Computed values

When HfZrMnFeSi2 (Pmc21, orthorhombic) is calculated with r²SCAN, the volume is 15.5 A^3/atom. When Ga3SbBr6 (P21, monoclinic) is calculated with r²SCAN+rVV10, the total magnetic moment per atom is 0.00 μB per atom.